DFT results

A loss peak (mostly the O-H stretch of hydrogen-bonded OH bonded to Si; the lower in wavenumber of 2 such) in the infrared difference spectrum (after less before, reacting groups only, field normal to the surface, 20 cm-1 line width) of the step In-O-H* + HfCl4 → In-O-HfCl3* + HCl (earlier: InMe3 binds at O-H and loses Me as CH4, then H2O replaces the grafted group's Me with OH, releasing CH4 (twice)) on α-cristobalite SiO2(101) with 4.9 single silanols per nm² (1.6 nm² cell) was studied in r2SCAN+rVV10 (remark: not checked against measurements; the product may have lower forms), where its decrease in IR intensity per cell (single-line equivalent, matched by peak height) equals 170 km/mol.